At the PBEsol level, Cr2MoFe (Fm-3m) (remark: not the ground state) shows an elastic stiffness constant C44 of 119.3 GPa, a maximum spin magnetic moment on a single atom of 1.875 μ_B, a Poisson's ratio (Voigt–Reuss–Hill average) of 0.313, a longitudinal sound velocity vl (polycrystalline) of 6.660 km/s, an isotropic aggregate VS of 3.472 km/s and a θD^el of 503.0 K.